Calculated properties

Q: What does r2SCAN + harmonic transition-state theory give for a Si dangling bond (three O back bonds) near the interface of SiO2 with the polar faces of 4H-SiC (4.6 Å into the amorphous SiO2 from interface 1, the Si face, (0001), of 4H-SiC against SiO2, total charge 0, reaction: Si-H + H2O → Si-OH + H2) (remark: one path at one site in one model; only H's modes are counted; no tunnelling; not checked against measurements)?
A: The forward-rate isotope ratio, H over D, at T = 125 °C is 4.3, the forward-rate isotope ratio, H over D, at T = 400 °C is 2.6, the kinetic isotope effect on the reverse rate constant, kH/kD, at 125 °C is 1.5 and the kinetic isotope effect on the reverse rate constant, kH/kD, at 400 °C is 1.8.

Q: What does r2SCAN give for a W-vacancy complex in bcc Nb (in the lowest form on its migration path) (remark: a rival form or path lies close; the same calculation in PBEsol missed its lab check)?
A: The defect relaxation volume is -10.1 Å³.

Q: What does r2SCAN-D4//ωB97X-D3(BJ) give for the electron-induced heterolytic cleavage IrH2F → IrH2⁺ + F⁻ in the gas phase (remark: not checked against measurements)?
A: The Eth (thermochemical, 0 K) is 9.69 eV.

Q: What does B2GP-PLYP-D3(BJ)//ωB97X-D3(BJ) give for OH⁻ formation via the gas-phase ion-pair process Rh(OH) + e → OH⁻ + Rh⁺ + e (remark: not checked against measurements; an atom's spin-orbit lowering may be too small)?
A: The Eth (thermochemical, 0 K) is 8.62 eV.